Simulation summary

compound; case; theory; germanium–tin separation along the bond to the leaving group [Å]; absolute value of the imaginary frequency [1/cm]; incipient Ge–O bond length [Å]; angle between the forming bond and the leaving-group bond [deg]
first transition state of Ge-Sn bond breaking in the wet etching of GeSn by aqueous OH⁻ (cluster model GeH₃-SnH₃); "3 further explicit waters, etchant at 1 mol/L, direct path with no adduct; at this point: Ge-O forms and Ge-Sn breaks"; B3LYP-D4/C-PCM; 2.807; 101; 2.187; 178